Calculations on AmS₂Cl₂ [C2/m] with r²SCAN+rVV10 yield a bulk over shear modulus of 2.52, a longitudinal sound speed of 2.35 km/s, a transverse sound speed of 1.20 km/s, a mean sound speed of 1.34 km/s, a Debye temperature of 134 K and a minimum lattice thermal conductivity of 0.30 W/(m K).
With r²SCAN+U, we obtain for Bi₂NiGaO₆ [R3] a bulk over shear modulus of 2.15, a longitudinal sound speed of 4.86 km/s, a transverse sound speed of 2.61 km/s, a mean sound speed of 2.91 km/s, a Debye temperature of 376 K and a minimum lattice thermal conductivity of 1.1 W/(m K).
Calculations on LaCoGe [P4/nmm] with r2SCAN (remark: metallic, and in good metals electrons carry most of the heat) yield a bulk over shear modulus of 1.80, a longitudinal sound speed of 3.91 km/s, a transverse sound speed of 2.21 km/s, a mean sound speed of 2.45 km/s, a Debye temperature of 264 K and a minimum lattice thermal conductivity of 0.61 W/(m K).
With r2SCAN, we obtain for SrCu₂(SeO₃)₂Cl₂ [P2₁] a bulk over shear modulus of 1.91, a longitudinal sound speed of 4.27 km/s, a transverse sound speed of 2.37 km/s, a mean sound speed of 2.64 km/s, a Debye temperature of 312 K and a minimum lattice thermal conductivity of 0.79 W/(m K).
Calculations on Rh₂PdPt₃ [P4/mmm] with r2SCAN (remark: metallic, and in good metals electrons carry most of the heat) yield a bulk over shear modulus of 2.59, a longitudinal sound speed of 4.70 km/s, a transverse sound speed of 2.37 km/s, a mean sound speed of 2.66 km/s, a Debye temperature of 323 K and a minimum lattice thermal conductivity of 0.87 W/(m K).
Calculations on Ti₂CrRh [P4/mmm] with r2SCAN (remark: metallic, and in good metals electrons carry most of the heat) yield a bulk over shear modulus of 1.88, a longitudinal sound speed of 6.28 km/s, a transverse sound speed of 3.51 km/s, a mean sound speed of 3.90 km/s, a Debye temperature of 478 K and a minimum lattice thermal conductivity of 1.3 W/(m K).
With r2SCAN, we obtain for TbTiGe [I4/mmm] (remark: metallic, and in good metals electrons carry most of the heat) a bulk over shear modulus of 1.54, a longitudinal sound speed of 4.81 km/s, a transverse sound speed of 2.84 km/s, a mean sound speed of 3.14 km/s, a Debye temperature of 338 K and a minimum lattice thermal conductivity of 0.76 W/(m K).
Calculations on CuSnF6 [P-1] with r2SCAN yield a bulk over shear modulus of 1.21, a longitudinal sound speed of 3.52 km/s, a transverse sound speed of 2.21 km/s, a mean sound speed of 2.43 km/s, a Debye temperature of 307 K and a minimum lattice thermal conductivity of 0.79 W/(m K).